r²SCAN ΔSCF on r²SCAN+rVV10 geometries run on pristine α-Al₂O₃(0001), surface Al atom (bonded to H and 3 O; 0.3 Å above the adsorbate-free surface's top heavy atom) beside intact adsorbed trisilylamine, adsorption density 0.73 nm⁻² (remark: its lab check passed, but had no case like this; at best metastable, as a reacted form is lower) finished: ΔBE(Al 2p3/2) vs. the substrate peak = -0.41 eV, initial-state term of ΔEB(Al 2p3/2) relative to the substrate line = -0.57 eV, final-state term of ΔEB(Al 2p3/2) relative to the substrate peak = 0.16 eV